First-principles data

Compound  Case  Method  Remark  Shortest bond length Ru-Ru [Å]  Longest bond length Ru-Ru [Å]  Bond length Ru-C (to the adsorbate) [Å]  Bond length Ru-Al (to the adsorbate) [Å]
0.25 ML O(hcp)/Ru(0001)-(2×2)  surface Ru atom (bonded to 9 Ru, and to C and Al of the adsorbate; 1.1 Å below the adsorbate-free surface's top heavy atom) beside intact adsorbed AlMe3, surface concentration Γ = 0.99 nm⁻²  r²SCAN+rVV10  partly dissociated, with a bond stretched by over 18%; at best metastable, as a reacted form is lower  2.65  2.75  2.29  2.61